crystal	space group	experimental value	theory	result
monoclinic RhSiSe3Cl	Cm	-	r2SCAN+rVV10	magnetic moment 0.00 μB/atom
trigonal MnSc2HfSe6	P-31m	-	r2SCAN+rVV10	density 5.60 g/cm³; energy above competing phases 18 meV/atom; cohesive energy 5.10 eV/atom
hexagonal silica (SiO2)	P6_3/mmc	SiO2 (hexagonal): density = 2650 kg/m³ (298 K); SiO2 (phase not stated): cohesive energy = 445.8 kcal/mol (atomization energy per formula unit)	r2SCAN+rVV10	density 3.66 g/cm³; cohesive energy 5.93 eV/atom
tetragonal Be2GeO4	I-42d	-	r2SCAN	formation energy -2.43 eV/atom